Computed values

r²SCAN+rVV10 run on VWS2Te2 (space group P-6m2) finished: net magnetization = 0.19 μB per atom
rSCAN run on ZrNbFe2 (space group #123) (remark: doubtful) finished: net magnetization = 0.36 μB per atom